Computed values

compound  symmetry  case  theory  result
Ta-Ni-Al compound Ta$_{4}$NiAl  No. 124  Ga substituting for Al ($\mathrm{Ga_{Al}}$), 1 in 4  GGA-PBEsol  DOS near E$_{F}$ (about ±0.4 eV) 0.746 states/eV per atom
Ti$_{10}$PtSb$_{5}$ (titanium platinum antimonide)  No. 97  -  LDA  DOS near E$_{F}$ (about ±0.4 eV) 0.983 states/eV per atom
Co$_{3}$Ga$_{3}$Ge (cobalt gallium germanide)  No. 166  -  optB88-vdW  DOS near E$_{F}$ (about ±0.4 eV) 0.642 states/eV per atom; near-E$_{F}$ spin polarization -7.36 %; highest spin moment of any atom 0.309 Bohr magnetons
Ge$_{2}$SbSe$_{3}$Y$_{6}$  No. 2  neutral Ge vacancy defect ($\mathrm{Vac_{Ge}}$), 36-atom cell  HISS  DOS near E$_{F}$ (about ±0.4 eV) 0.250 states/eV per atom